Task: estimate the HSE06 result for a Si dangling bond (backed by three Si) near the interface of HfSiO4 on Si(001) (0.5 Å into the Si from interface 2, the lower (001) face of Si against HfSiO4, total charge 0, reaction: Si-H + HF → Si-F + H2) (remark: one path at one site in one model; not checked against measurements).
Answer: IS energy vs. isolated neutral passivated site + HF(g) -0.15 eV, ΔETS relative to a lone neutral passivated DB and HF gas 1.37 eV, energy of the final state with respect to the neutral passivated site alone and a free HF molecule -0.56 eV and ΔE_rxn (separated reactants → separated products) -0.78 eV